crystal	space group	case	method	remark	²⁷Al nuclear quadrupole coupling constant (NQCC) [MHz]	N↑ − N↓ in the atom's Voronoi cell [electrons]
wurtzite AlN	P63mc	Ga incorporated on the Al sublattice next to O incorporated on the N sublattice, charge 0, spin 1/2, about Cs symmetry, nucleus: Al with 4 N at 1.87 to 1.90 Å, 6.27 Å from the atom with the most spin, mean of 2 alike	DD-PBE0 on HSE06 geometries	this charge is never the stable one	2.21	0.002
alpha-Al2O3	R-3c	C incorporated on the O sublattice next to C incorporated on the O sublattice, charge +1, spin 1/2, about C1 symmetry, nucleus: Al with 5 O at 1.84 to 2.02 Å and 1 C at 2.10 Å, 3.0 Å from the atom with the most spin	PBEsol on HSE06 geometries	-	-3.36	0.066